First-principles data

A surface Co atom (bonded to 9 Co, and to 2 C of the adsorbate; 0.1 Å above the adsorbate-free surface's top heavy atom) beside the adsorbed product of the step aniline → NHPh* + H* (aniline dissociates at a bond to H) on clean Co(0001) surface (coverage = 1.19/nm2) was studied in RPBE ΔSCF on r²SCAN+rVV10 geometries (remark: its lab check passed, but had no case like this; the product may have lower forms; about the mean of a spin-split line), where its Co 2p3/2 binding energy shift relative to the substrate peak equals -0.10 eV.